Computed values

According to rev-vdW-DF2//r2SCAN+rVV10, the reaction Zr* + F* + HI(g) → ZrI* + HF(g) at a top Zr atom (originally bonded to 6 F) on ZrF4 in the amorphous phase (1.39 nm² surface cell) (remark: not checked against measurements; one site of one small amorphous model) has a reaction energy of the ligand uptake step of 0.41 eV.